Calculated properties

Formula	Space group	Case	Functional	Result
In2Mg2O5	#160	ε_[0001] = +3%, uniaxial	r²SCAN	strain energy per atom 6.169 meV atom⁻¹; uniaxial tensile stress (negative in compression) 5.121 GPa
ordered LaCoSn0.5Si0.5	#99	-	r²SCAN	enthalpy of formation -0.5 eV atom⁻¹